Calculations on interstitial O in bixbyite In2O3 (Ia-3) (charge +1, C1 symmetry, local vibrational mode: the only one, mainly a stretch of O-O) with HSE06 at r2SCAN's lattice (remark: its lab check passed, but had no case like this) yield a mode frequency (harmonic) of 1282 cm⁻¹.
Calculations on a Ga atom (bonded to 5 O; to 6 O without the defect; 2.54 Å from the defect) at an O vacancy (charge 0; the missing O was bonded to 1 In, 2 Ga and 1 Zn; nearest metals In at 1.6 Å, Zn at 2.0 Å, Ga at 2.3 Å, Ga at 2.5 Å and Ga at 2.8 Å) in glassy InGaZnO₄ with r2SCAN (remark: not checked against measurements; a learned potential made the glass; with the core hole its sign may differ) yield an initial-state ΔBE(Ga 1s) vs. the Ga mean in the defect-free film of 0.26 eV and a ΔEB(Ga 1s, initial state) with respect to the same site in the defect-free cell of 0.08 eV.
Calculations on the band of the symmetric C-H stretch of CH3 bonded to C (one mode per cell) at the reacting site after the step O-H* + Ru(EtCp)(dmpd) → O-Ru(EtCp)* + Hdmpd (dmpd = 2,4-dimethylpentadienyl) on hydroxylated α-cristobalite SiO₂(101) (single silanols, 4.9 OH/nm²) (1.6 nm² per periodic cell) with r2SCAN+rVV10 (remark: not checked against measurements; the product may have lower forms) yield an IR intensity per cell with the field normal to the surface of 1.4 km/mol.
With optB88-vdW//rev-vdW-DF2, we obtain for the reaction O2* → 2 O* on Ir(111) precovered with 1.2 (MeCp) per nm² (slab cell with a surface area of 1.61 nm²) (remark: the same calculation in rev-vdW-DF2 missed its lab check on clean surfaces' barriers; any barrier to entering the layer is left out) an apparent activation energy relative to the gas-phase reactant of -1.70 eV.
Calculations on Au_Si–Fᵢ in diamond cubic Si (defect charge 0, total spin 1, approximate point group Cs) with HSE06 (remark: the ground state is unsure) yield a spin population summed over all Au atoms of 0.27 electrons, a spin population summed over all F atoms of 0.03 electrons and a spin population summed over all Si atoms of 1.71 electrons.
With ωB97M-V//ωB97X-D3(BJ), we obtain for gaseous Nb(NEt2)⁺ (rearranged, cation of: (diethylamido)niobium) a 2S+1 (ground state) of 4.
Calculations on CF2 adsorbed on bare hexagonal La2O3(0001) (coverage 0.83 per nm², intact) with r2SCAN+rVV10 (remark: not checked against measurements; at best metastable, as a reacted form is lower in r2SCAN+rVV10) yield a ΔE_ads (negative means binding) of -1.99 eV.
With RPBE//r2SCAN+rVV10, we obtain for the reaction 1/2 F2(g) → F(surface) on initially clean Cu(110) after adsorption of 8.4 F atoms per nm² (0.72 nm² slab cell) (remark: r2SCAN+rVV10 missed its lab check) a mean energy of reaction for building up this coverage from zero of -2.60 eV and a mean ΔE_rxn from 5.6 nm⁻² up to this coverage of -2.15 eV.
Calculations on an ordered monolayer of the sulfonic acid C8H18O3S (R-SO3H → RSO3* + H*, R = octyl, H* on a surface anion) on bare α-Al2O3(0001) (3.41 molecules per nm², 2 per cell) with optB88-vdW on rev-vdW-DF2 geometries (remark: this kind of calculation missed its lab check; such changes were mostly too negative) yield a work function shift ΔΦ on coating (vacuum-level step, excluding band bending) of -0.03 eV.
With rev-vdW-DF2, we obtain for Hf3Al2 (P42/mnm) a cell volume per atom of 19.5 Å³/atom.
With rev-vdW-DF2, we obtain for Al(Me-amd)(CH3)2 adsorbed on Al-terminated RuAl(100) (Me-amd: N,N'-dimethylacetamidinate) a longest carbon-nitrogen bond length in the adsorbate of 1.54 Å and a C–C bond length in the adsorbate of 1.53 Å.
Calculations on the Rh-In compound RhIn₃ (P4₂/mnm, No. 136) (r²SCAN geometry) with r2SCAN with spin–orbit coupling yield a mean Fermi velocity vF of 5.43 ×10⁵ m/s.